{"compound": "shorted Hf0.5Zr0.5O2-based FeCAP (Pca21 phase, (111) orientation) with Ir(111) electrodes", "system": "6 cation planes thick, ordered alloy, fcc Ir strained to fit the film, abrupt single-domain model, polarization counted from cubic fluorite, with 1/2 O removed and 1/2 F added for each outermost cation at its top interface, polarized away from the top interface, planes counted from the interface that the polarization points away from", "method": "r²SCAN+rVV10", "remark": "not checked against measurements", "out-of-plane polar shift between the cation and anion sublattices at cation layer 2 [Å]": 0.18, "out-of-plane polar shift between the cation and anion sublattices at cation layer 3 [Å]": 0.19, "out-of-plane polar shift between the cation and anion sublattices at cation layer 4 [Å]": 0.19, "out-of-plane polar shift between the cation and anion sublattices at cation layer 5 [Å]": 0.18, "out-of-plane polar shift between the cation and anion sublattices at cation layer 6 [Å]": 0.25}
{"compound": "short-circuited TiN(111)/Hf0.5Zr0.5O2(001)/TiN(111) capacitor with a polar Pca2_1 film and Ti-terminated electrodes", "system": "8 cation planes thick, ordered alloy, rock-salt TiN strained to fit the film, abrupt single-domain model, polarization counted from cubic fluorite, polarized from bottom to top, with one O vacancy between cation planes 2 and 3 from the bottom, on a site that is threefold in the bulk, one per 79 Å², neutral cell, planes counted from the interface that the polarization points away from", "method": "r²SCAN+rVV10", "remark": "not checked against measurements; the film became distorted at an interface", "out-of-plane polar shift between the cation and anion sublattices at cation layer 2 [Å]": 0.24, "out-of-plane polar shift between the cation and anion sublattices at cation layer 3 [Å]": 0.26, "out-of-plane polar shift between the cation and anion sublattices at cation layer 4 [Å]": 0.26, "out-of-plane polar shift between the cation and anion sublattices at cation layer 5 [Å]": 0.26, "out-of-plane polar shift between the cation and anion sublattices at cation layer 6 [Å]": 0.26, "out-of-plane polar shift between the cation and anion sublattices at cation layer 7 [Å]": 0.17}
{"compound": "ferroelectric o-phase (Pca21) ZrO2 (001) layer between two grounded Mo (110) contacts", "system": "8 cation planes thick, bcc Mo strained to fit the film, abrupt single-domain model, polarization counted from cubic fluorite, with 1/2 N added for each outermost cation at its top interface, polarized toward the top interface, planes counted from the interface that the polarization points away from", "method": "r²SCAN+rVV10", "remark": "not checked against measurements", "out-of-plane polar shift between the cation and anion sublattices at cation layer 2 [Å]": 0.24, "out-of-plane polar shift between the cation and anion sublattices at cation layer 3 [Å]": 0.26, "out-of-plane polar shift between the cation and anion sublattices at cation layer 4 [Å]": 0.26, "out-of-plane polar shift between the cation and anion sublattices at cation layer 5 [Å]": 0.26, "out-of-plane polar shift between the cation and anion sublattices at cation layer 6 [Å]": 0.26, "out-of-plane polar shift between the cation and anion sublattices at cation layer 7 [Å]": 0.25}